[PBEsol] LiF in Fm-3m, (001) surface, 10.0 Å film: mean distance to the nearest neighbour = 1.989 Å, distance between the film's outermost nuclei = 8.077 Å, shortest distance between two atoms = 1.969 Å
[LDA] (001) Si4TiV surface in P2/c, t_film = 11.5 Å: mean distance to the nearest neighbour = 2.432 Å, distance between the film's outermost nuclei = 10.45 Å, shortest distance between two atoms = 2.392 Å
[r2SCAN] Ba2Si in Fm-3m, (111) surface, 13.9 Å film: mean distance to the nearest neighbour = 3.477 Å, distance between the film's outermost nuclei = 11.74 Å, shortest distance between two atoms = 3.463 Å
[PBE] (010) CNNbTa surface in Cm, t_film = 7.5 Å: mean distance to the nearest neighbour = 2.138 Å, distance between the film's outermost nuclei = 5.814 Å, shortest distance between two atoms = 2.009 Å
[PBE] (100) Ca5Sr surface in C2/m, t_film = 9.7 Å: mean distance to the nearest neighbour = 3.859 Å, distance between the film's outermost nuclei = 6.654 Å, shortest distance between two atoms = 3.802 Å
[PBE] tantalum monocarbide (TaC), (001) film, roughly 13 Å in thickness, outermost Ta sites occupied by Zr: mean distance to the nearest neighbour = 2.234 Å, height between the outermost atoms = 11.32 Å, distance from a replaced site to the nearest atom of the rest of the film = 2.233 Å
[PBE] (11-20) InN3ScY surface in P3m1, t_film = 6.7 Å: mean distance to the nearest neighbour = 2.149 Å, distance between the film's outermost nuclei = 5.142 Å, shortest distance between two atoms = 2.059 Å
[PBE] (001) Ba2MnO3 surface in C2/c, t_film = 6.3 Å (remark: not the ground state): mean distance to the nearest neighbour = 2.157 Å, distance between the film's outermost nuclei = 4.902 Å, shortest distance between two atoms = 1.929 Å
[PBE+D3(BJ)] CrMn3O8 in R-3m, sheet, 2 layers: mean distance to the nearest neighbour = 1.915 Å, height between the outermost atoms = 6.496 Å, mean spacing of the layers = 4.575 Å
[LDA] (001) AgCuF4 surface in P21/c, t_film = 5.3 Å: mean distance to the nearest neighbour = 1.866 Å, distance between the film's outermost nuclei = 4.012 Å, shortest distance between two atoms = 1.816 Å
[PBEsol] (001) Cu2Zn surface in Cmcm, t_film = 9.2 Å: mean distance to the nearest neighbour = 2.519 Å, distance between the film's outermost nuclei = 7.370 Å, shortest distance between two atoms = 2.507 Å
[PBE] LaRu2P2 in I4/mmm, (101) surface, 7.6 Å film: mean distance to the nearest neighbour = 2.470 Å, distance between the film's outermost nuclei = 6.467 Å, shortest distance between two atoms = 2.273 Å
[PBE] PdAu2 in Cmcm, (001) surface, 10.3 Å film: mean distance to the nearest neighbour = 2.852 Å, distance between the film's outermost nuclei = 8.199 Å, shortest distance between two atoms = 2.834 Å
[PBEsol] FeRu in Fd-3m, (001) surface, 5.5 Å film (remark: not the ground state): mean distance to the nearest neighbour = 2.456 Å, distance between the film's outermost nuclei = 3.569 Å, shortest distance between two atoms = 2.387 Å
[r2SCAN] (001) SC16 aluminum arsenide surface, t_film = 7.0 Å: mean distance to the nearest neighbour = 2.415 Å, distance between the film's outermost nuclei = 6.175 Å, shortest distance between two atoms = 2.395 Å
[PBE] Te5Se in C2, (100) surface, 5.8 Å film: mean distance to the nearest neighbour = 2.973 Å, distance between the film's outermost nuclei = 3.215 Å, shortest distance between two atoms = 2.934 Å
[PBEsol] (010) Fe3NiPdPt surface in Amm2, t_film = 5.5 Å: mean distance to the nearest neighbour = 2.496 Å, distance between the film's outermost nuclei = 3.824 Å, shortest distance between two atoms = 2.445 Å
[PBEsol] HfFeGe in P-62m, (10-10) surface, 11.2 Å film: mean distance to the nearest neighbour = 2.511 Å, distance between the film's outermost nuclei = 9.884 Å, shortest distance between two atoms = 2.331 Å
[PBE] alpha-WB in I41/amd, (110) surface, 5.6 Å film: mean distance to the nearest neighbour = 2.073 Å, distance between the film's outermost nuclei = 4.490 Å, shortest distance between two atoms = 1.821 Å
[PBE] iron mononitride (FeN), (110) film, roughly 9 Å in thickness, outermost Fe sites occupied by Ni: mean distance to the nearest neighbour = 1.789 Å, height between the outermost atoms = 7.489 Å, distance from a replaced site to the nearest atom of the rest of the film = 1.781 Å
[PBEsol] (110) Al2NiRh surface in P4/mmm, t_film = 10.4 Å: mean distance to the nearest neighbour = 2.476 Å, distance between the film's outermost nuclei = 8.471 Å, shortest distance between two atoms = 2.400 Å
[r2SCAN] Zn3S2Se in Imm2, (010) surface, 11.6 Å film: mean distance to the nearest neighbour = 2.312 Å, distance between the film's outermost nuclei = 9.976 Å, shortest distance between two atoms = 2.260 Å
[PBEsol] Pt2SeTe3 in Cm, (010) surface, 8.0 Å film: mean distance to the nearest neighbour = 2.545 Å, distance between the film's outermost nuclei = 6.159 Å, shortest distance between two atoms = 2.425 Å
[PBEsol] (100) AuCuIn4 surface in I422, t_film = 6.8 Å: mean distance to the nearest neighbour = 2.722 Å, distance between the film's outermost nuclei = 5.602 Å, shortest distance between two atoms = 2.658 Å